First-principles data

| Crystal | Symmetry | System | Functional | Thermopower at 600 K for hole doping of 10²¹ cm⁻³ within the constant scattering time approximation [μV/K] | Inertial (conductivity) effective mass at 10²¹ holes/cm³ and 600 K [m₀] | Fermi surface complexity factor at a hole concentration of 10²¹ cm⁻³ and 600 K | Maximum p-type power factor at 600 K (τ = 10 fs) [μW/(cm K²)] | Best-axis power factor S²σ at optimal hole doping at 600 K for a relaxation time of 10 fs [μW/(cm K²)] | p-type power factor anisotropy at 600 K (best-axis peak over worst-axis value at the same doping) |
|---|---|---|---|---|---|---|---|---|---|
| MgO₆Pb₂W | R-3, no. 148 | temperature: 600, bands: hse06, doping: 21 | Boltzmann transport at a constant relaxation time (r2SCAN's bands fitted to HSE06's, with spin-orbit coupling) | 87 | 0.86 | 2.4 | 27.3 | 32.0 | 1.3 |
| AlBa₂NbO₆ | Fm-3m, no. 225 | temperature: 600, bands: hse06, doping: 21 | Boltzmann transport at a constant relaxation time (r2SCAN's bands fitted to HSE06's, with spin-orbit coupling) | 224 | 2.01 | 5.0 | 70.1 | 70.1 | 1.0 |
| CuH₂Rb | C2/c, no. 15 | temperature: 600, bands: hse06, doping: 21 | Boltzmann transport at a constant relaxation time (r2SCAN's bands fitted to HSE06's, with spin-orbit coupling) | 155 | 1.59 | 2.8 | 42.5 | 119.8 | 28.9 |
| AlCa₂O₆V | P2₁/c, no. 14 | temperature: 600, bands: hse06, doping: 21 | Boltzmann transport at a constant relaxation time (r2SCAN's bands fitted to HSE06's, with spin-orbit coupling) | 250 | 2.96 | 3.9 | 59.8 | 63.8 | 1.1 |
| Ca₃N₃NbO | R3m, no. 160 | temperature: 600, bands: hse06, doping: 21 | Boltzmann transport at a constant relaxation time (r2SCAN's bands fitted to HSE06's, with spin-orbit coupling) | 108 | 2.48 | 0.7 | 13.8 | 14.5 | 1.1 |
| CuH₂K | C2/c, no. 15 | temperature: 600, bands: hse06, doping: 21 | Boltzmann transport at a constant relaxation time (r2SCAN's bands fitted to HSE06's, with spin-orbit coupling) | 147 | 1.41 | 3.1 | 43.9 | 104.8 | 10.4 |
| Pd₃Rb₂S₄ | Fmmm, no. 69 | temperature: 600, bands: hse06, doping: 21 | Boltzmann transport at a constant relaxation time (r2SCAN's bands fitted to HSE06's, with spin-orbit coupling) | 147 | 3.84 | 0.7 | 16.9 | 25.5 | 5.4 |